Calculated properties

reaction Ir(EtCp)(cod)* → Ir(cod)* + (EtCp)* on Ir(100), cod: 1,5-cyclooctadiene; RPBE//rev-vdW-DF2 (remark: DFT didn't follow the whole path); transition-state level on the energy profile, with the gas-phase reactant as zero: 0.40 eV
zinc blende GaP, mercury on the gallium site, charge-state-specific ground-state geometry; HSE06 (remark: not checked against measurements); hydrostatic strain-induced shift in formation energy for charge state q = -1 at ΔV/V = -1.5%, with EF at the valence band maximum: 69 meV; hydrostatic strain-induced shift in formation energy for charge state q = -1 at ΔV/V = +1.5%, with EF at the valence band maximum: -68 meV; formation energy shift for q = -1 at EF = EV under -2% in-plane biaxial strain on (001), energetically preferred orientation: 18 meV; formation energy shift for q = -1 at EF = EV under +2% in-plane biaxial strain on (001), energetically preferred orientation: -246 meV; formation energy at -1% strain under [110] uniaxial stress relative to the unstrained crystal, charge state -1, energetically most favourable orientation, Fermi level at the valence band maximum: -36 meV; formation energy at +1% strain under [110] uniaxial stress relative to the unstrained crystal, charge state -1, energetically most favourable orientation, Fermi level at the valence band maximum: -60 meV